Simulation summary

| compound | space group | theory | volume expansion upon Li insertion [%] | average Li intercalation voltage [V] | E_hull of the Li-filled phase (that phase excluded from the hull) [meV atom⁻¹] | number of Li atoms inserted per formula unit | average binding energy Eb of Li inserted into the lattice voids [eV] |
|---|---|---|---|---|---|---|---|
| α-Cu3V2O8 | P-1 | r²SCAN+U | 10.3 | 2.97 | 34 | 2 | 2.97 |